r2SCAN+SOC predicts that a neutral Si-on-Al antisite in Zr3CuAl3Si2 (P31m) (54-atom cell, from the pure elements) (remark: doubtful: it includes the strain energy of another functional's geometry) has a formation energy E_f of 0.69 eV.

PBEsol predicts that Hg4ZnSe2Te3(11-20) surface (R3m) (film 4.4 angstroms in thickness) has a VBM depth below vacuum of 5.21 eV.

MACE-MPA-0 (machine-learned potential) predicts that RuRhTe4 (P21/c) (remark: without LO-TO splitting) has a highest optical phonon frequency at Γ of 218 cm⁻¹.

PBEsol predicts that a neutral vacant In site in B1 indium monoarsenide (32 atoms/cell) has a N(E) within ~0.4 eV of EF of 0.563 states/eV per atom.

HSE06 gives a neutral vacant Nb site (site 1 of 2) in TiNb2WAl12 (Cmm2) (48 atoms/cell) a N(E) within ~0.4 eV of EF of 0.178 states/eV per atom.

HSE06 gives Zr2Mo2SiGe (P21/m) a N(E) within ~0.4 eV of EF of 0.349 states/eV per atom.

PET-MAD-S 1.6 (machine-learned potential) predicts that LaRhPtAl2 (P4/nmm) has a cell volume per atom of 19.2 Å³ per atom.

r2SCAN predicts that Ag-site Co in 2H-silver nickel oxide (P63/mmc) (1 out of 8) has a lattice parameter a of 2.923 Å, a cell parameter along the c axis of 12.14 Å, a mean dopant–neighbour distance over the 2 closest atoms of 1.776 Å and a ΔV_atom/V_atom of -0.685 %.